According to GGA-PBEsol, the Ba2NiZn (11-20) surface [R3m] (4.3-Å-thick slab) has a N(E) within ~0.2 eV of EF of 0.540 states/eV per atom. At the r2SCAN meta-GGA level, Zr2CuZn6 [P-3m1] shows a N(E) within ~0.2 eV of EF of 0.531 states/eV per atom.